Calculated properties

RaBaFeTeO6 (I-4m2) was studied in r2SCAN+U, where its density equals 7.56 g cm⁻³ and its energy above the convex hull of competing phases equals 18 meV/atom.

Within r2SCAN+rVV10, AlGaCdTe4 (I-4) is found to have a density of 5.30 g cm⁻³, an energy above the convex hull of competing phases of 2 meV/atom and an E_coh of 3.09 eV/atom.

ZrUTe8 (P4/mcc) was studied in r²SCAN, where its density equals 6.51 g cm⁻³, its energy above the convex hull of competing phases equals 64 meV/atom, its E_coh equals 3.55 eV/atom and its density of states at the Fermi energy equals 0.22 per eV per atom.

bismuth arsenide (Fm-3m) was studied in GGA-PBE, where its density equals 8.59 g cm⁻³, its energy above the convex hull of competing phases equals 47 meV/atom, its E_coh equals 2.73 eV/atom and its density of states at the Fermi energy equals 0.071 per eV per atom.